DFT results

r²SCAN predicts that Na2LiNbS4 (P-42m) has an atomic volume of 36 Å³/atom.
r²SCAN gives Cu₄SnGeS₆ (Cm, No. 8) (+3% biaxial strain in the (100) plane, other dimensions held) a lowest ω_opt(Γ) (< 0 if imaginary) of 56.65 cm-1.
evGW0@r²SCAN predicts that Ir4S3OCl4 (P3m1) has a calculated bandgap of 2.3 eV.
HISS predicts that Ba₂Pd₂SiGe₅ (Amm2, No. 38) (+2.4% shear strain between [010] and [100]) has a DOS near E_F (about ±0.2 eV) of 0.293 states/eV per atom, an energy relative to the unstrained structure of 0.619 meV per atom and a shear stress component of 0.490 GPa.
HSE predicts that CdRuNiPb (F-43m, No. 216) has a C44 of 64.29 GPa and a ν (Hill average) of 0.395.
MACE-MPA-0 (machine-learned potential) gives Sn3GeO4 (P1) (remark: doubtful: it includes the strain energy of another functional's geometry) an E_f of -1.4 eV/atom.
evGW0@r²SCAN predicts that GaBNP (Pmc2₁, No. 26) (-1.2% uniaxial strain along [100]) has a calculated smallest direct gap of 1.701 eV.
r²SCAN+SOC gives Cu₂GeTe₃ (Imm2, No. 44) a DOS near E_F (about ±0.2 eV) of 0.144 states/eV per atom.
MACE-MPA-0 (machine-learned potential) gives Ba₂Fe₂Rh₂As₃P (C2, No. 5) a compression modulus of 68 GPa.
HSE gives Ga2SbSe4 (I4/m) a lowest ω_opt(Γ) (< 0 if imaginary) of -59.78 cm-1.
r²SCAN gives SrSc₂O₄ (Ama2, No. 40) a longest Sr bond length in the first coordination shell of 2.740 Å.
HSE predicts that AuIn₂ (Fm-3m, No. 225) (+1% biaxial strain in the (110) plane, other dimensions held) (remark: without LO-TO splitting) has a top zone-centre optical mode of 113 cm-1.
r²SCAN gives ZnSiN₂ (I-42d, No. 122) (+2% biaxial strain in the (110) plane) a lowest ω_opt(Γ) (< 0 if imaginary) of 175.5 cm-1, a mean electronic dielectric constant ε_∞ of 4.914 and a zero-frequency electronic refractive index (directional average) of 2.217. Experimentally, ZnSiN2 (Pna21) has a refractive index of 2.179 (film, at 676.4 nm, in the basal plane, TE min guided mode, assumed to be n_x).
HISS gives TiRh₂Al₃ (P4/mmm, No. 123) (+1.5% biaxial strain in the (001) plane) a DOS near E_F (about ±0.2 eV) of 0.260 states/eV per atom, an energy relative to the unstrained structure of 5.873 meV per atom and a mean in-plane stress σ_∥ (positive = tensile) of 3.825 GPa.
SevenNet-0 (machine-learned potential) gives TlRbSe (F-43m, No. 216) an E_f of -0.8 eV/atom.
WC gives PdSe2 (P21/c) (at 3 GPa) a lowest ω_opt(Γ) (< 0 if imaginary) of 52.96 cm-1.